{"compound": "Pd5Pt3", "space_group": "R-3m", "method": "r2SCAN with spin–orbit coupling", "MAE density [MJ/m³]": 2.14, "MCA energy [meV per magnetic atom]": 0.20, "magnetocrystalline anisotropy field μ₀H_A [T]": 17, "magnetic hardness parameter κ": 5.17, "theoretical maximum energy product [kJ/m³]": 20, "total spin magnetisation (μ₀M_spin) [T]": 0.32}
{"compound": "yttrium gold silicide Y4Au3Si", "space_group": "Pmm2", "method": "r2SCAN", "elastic constant C44 [GPa]": 46.8, "elastic constant C55 [GPa]": 13.8, "elastic constant C66 [GPa]": 52.6}
{"compound": "cubic Li3Bi", "space_group": "Fm-3m", "method": "r2SCAN", "V/N [Å³/atom]": 18.8}
{"compound": "CsRbYb2P2", "space_group": "P4mm", "method": "r2SCAN+rVV10 shifted to the HSE06 gap", "no(589 nm)": 3.32, "c-axis refractive index at 589 nm": 3.12}
{"compound": "La2CuPdO6", "space_group": "R-3", "method": "r2SCAN", "total magnetic moment per atom [μ_B/atom]": 0.10}
{"compound": "GdMn2Ge2", "space_group": "I4/mmm", "method": "r2SCAN", "density of electronic states at εF [per eV per atom]": 0.51}
{"compound": "La4Ag3Sn intermetallic", "space_group": "I4/mmm", "method": "r2SCAN", "interband contribution to ε2 at 3 eV": 11, "interband contribution to ε2 at 5 eV": 7.6}
{"compound": "CrV5(PO4)6", "space_group": "P1", "method": "r2SCAN+U", "NV (300 K) [cm⁻³]": 1e+21, "VB1–VB2 splitting in the spin channel of the VBM [eV]": 0.06, "absolute VBM↑–VBM↓ separation [eV]": 0.06}